First-principles data

When a sheet of GaS is calculated with PBE0@PBE, the calculated minimum direct energy gap is 4.054 eV.